DFT results

the (1 1 2) D022 TaPt3 surface (space group I4/mmm) (slab: large) was studied in the study of adsorption in BEEF-vdW (on RPBE's structures), where its BEEF-vdW error estimate for E_ads(C) equals 0.30 eV, its BEEF-vdW error estimate for E_ads(O) equals 0.18 eV and its BEEF-vdW ensemble uncertainty in the adsorption energy difference between C and O equals 0.43 eV.